- CaC2-II (C2/c, monoclinic), (010)-oriented surface, 8.2 Å thin film: GLLB-SC computed minimum direct energy gap 4.281 eV
- Ge2PBr (Pmn2_1, orthorhombic), 2D sheet, thickness 1 layer: DFT-LDA electron effective mass m* 0.17 m0